1. GaGeSe in P-3m1: r2SCAN+D4 with independent particles and HSE06's gap spread in the absorption edge across light polarizations 1.06 eV, photovoltaic efficiency limit for an absorber thickness of 500 nm 18.9 %, high-frequency dielectric constant ε_∞ in the independent-particle approximation 9.29, absorption coefficient at 589 nm 2.99 per μm
2. ScHf3Ni2 in Fd-3m: r2SCAN meta-GGA heat of formation -0.28 eV per atom